Simulation summary

Na2YInI6 in R3, #146, Cd_Na (site 2 of 2), 1 of 6 replaced by r²SCAN+rVV10 → net magnetic moment of the simulation cell (spin only) 1 μ_B, largest atomic spin magnetic moment 0.492 μ_B
SrMn2Sb2 in P-3m1, Ge substituting for Sb, 1 in 12 by r²SCAN+rVV10 (remark: doubtful) → net magnetic moment of the simulation cell (spin only) 0.111 μ_B, largest atomic spin magnetic moment 4.344 μ_B
BaH2SiP4O14 in P-1, Ge substituting for P (site 2 of 2), 1 in 8 by MVS → net magnetic moment of the simulation cell (spin only) 1.003 μ_B, largest atomic spin magnetic moment 0.705 μ_B
In3GaTe2Se2 in P3m1, Bi substituting for Se (site 4 of 4), 1 in 12 by r²SCAN+rVV10 (remark: doubtful) → net magnetic moment of the simulation cell (spin only) 0.488 μ_B, largest atomic spin magnetic moment 0.081 μ_B
kesterite-type Cu2ZnGeTe4, Hf_Zn, 1 of 4 replaced by r²SCAN+rVV10 (remark: doubtful) → net magnetic moment of the simulation cell (spin only) 0.390 μ_B, largest atomic spin magnetic moment 0.162 μ_B
Ag3PSe4 in Pmn2_1, #31, Cr_Ag (site 2 of 2), 1 of 12 replaced by DFT-PBEsol → net magnetic moment of the simulation cell (spin only) 4.926 μ_B, largest atomic spin magnetic moment 3.624 μ_B
8H-ZnS in P63mc, I substituting for S (site 4 of 4), 3.12% I by DFT-r2SCAN (remark: doubtful: the moment doesn't fit the electron count, so bands are partly filled on this k-mesh) → net magnetic moment of the simulation cell (spin only) 0.778 μ_B, largest atomic spin magnetic moment 0.050 μ_B
Sr2CuP2O8 in C2/m, #12, Si_P, 1 of 4 replaced by DFT-PBEsol (remark: not the ground state) → net magnetic moment of the simulation cell (spin only) 1 μ_B, largest atomic spin magnetic moment 0.293 μ_B
Ag2CdSnSe4 in I-42m, #121, P_Se, 1 of 20 replaced by DFT-PBEsol (remark: doubtful: the moment doesn't fit the electron count, so bands are partly filled on this k-mesh) → net magnetic moment of the simulation cell (spin only) 0.568 μ_B, largest atomic spin magnetic moment 0.111 μ_B
Li2MgBr4 in Cmmm, Au substituting for Mg, 1 in 8 by DFT-PBEsol → net magnetic moment of the simulation cell (spin only) 1 μ_B, largest atomic spin magnetic moment 0.367 μ_B
zinc selenide, Ru_Zn, 1 of 16 replaced by DFT-PBEsol (remark: doubtful: a missing or small moment may come from starting with too little spin, or none) → net magnetic moment of the simulation cell (spin only) 2 μ_B, largest atomic spin magnetic moment 1.146 μ_B
galena (PbS) in Fm-3m, Ir substituting for Pb, 1 in 16 by DFT-PBEsol (remark: doubtful: the moment doesn't fit the electron count, so bands are partly filled on this k-mesh) → net magnetic moment of the simulation cell (spin only) 0.553 μ_B, largest atomic spin magnetic moment 0.127 μ_B